Simulation summary

Formula, Case, Theory, Remark, r_min(Co–O) measured from the solute [Å], Bader charge of the Co solute [e], Local magnetic moment of the Co solute from Hirshfeld analysis [μB], Co solute Voronoi volume [Å3]
Co segregant at the O-terminated Ir(111)/SiO₂(0001) coincidence interface (SiO₂ as α-quartz), "optimal segregation site, A = 0.83 nm² per solute, coincidence lattice of 13:4 surface meshes, azimuthal rotation 13.9°, SiO₂ strained by -0.4% and -0.4%", r2SCAN, "an idealized interface, with no sites tried inside the SiO2; the partner has distorted", 1.77, 1.14, 2.16, 12.4